When a vacancy on an O site in a stack of amorphous Al2O3 with TaN(001) electrodes on both sides (interface #2, 2.1 Å from the electrode's outermost atomic layer, first shell of 3 Al and 1 Ta, 8.0×10¹³/cm²) is calculated with r²SCAN (remark: one site in one model; the defect moves or rebonds away from this site; another form of the defect shifts it differently; only its sign was checked against measurements), the shift of the electron barrier (positive if the effective work function rises) is 0.29 eV.